Calculated properties

With r2SCAN with HSE06 band edges, we obtain for the S self-interstitial (S_i) in olivine-type Mg2GeS4 (in the growth that favours it most) a defect formation energy at the valence band maximum (q = +4) of 0.72 eV, a defect formation energy at the valence band maximum (q = +3) of 0.40 eV, a defect formation energy at the valence band maximum (q = +2) of -0.08 eV, a defect formation energy at the valence band maximum (q = +1) of 0.69 eV, a defect formation energy at the valence band maximum (q = 0) of 1.48 eV and a defect formation energy at the valence band maximum (q = -1) of 4.71 eV. Calculations on Zn on Sr's site in Sr2ZnWO6 (space group P21/c) (in the growth that favours it most) with r2SCAN with HSE06 band edges (remark: further charges may be stable; The perfect crystal gains by a distortion that a defect or a carrier set off in another calculation, so it is probably unstable at 0 K, and these numbers are for the undistorted form) yield a defect formation energy at the valence band maximum (q = +2) of 0.47 eV and a defect formation energy at the valence band maximum (q = 0) of 1.76 eV. Calculations on an Ag antisite on the Cd site (AgCd) in AgCd2AlO4 (space group I-42m, tetragonal) (in equilibrium with the phases into which the crystal would decompose) with r2SCAN with HSE06 band edges (remark: further charges may be stable) yield a defect formation energy at the valence band maximum (q = 0) of 1.44 eV and a defect formation energy at the valence band maximum (q = -1) of 2.39 eV. Calculations on a substitutional In impurity at the Cd site (InCd) in ordered CdTe0.75S0.25 (space group Pmm2, orthorhombic) (site 1a at 0 0 0, in the growth that favours it most) with r2SCAN+rVV10 with HSE06 band edges yield a defect formation energy at the valence band maximum (q = +1) of -0.85 eV and a defect formation energy at the valence band maximum (q = 0) of 0.48 eV.